Computed values

PET-OMat-S (machine-learned potential) run on HfZr3 (Pmmm) finished: average volume per atom = 23.0 Å³ per atom
LDA run on O6 Sc1 Y3 (R3, No. 146) finished: average volume per atom = 13.2 Å³ per atom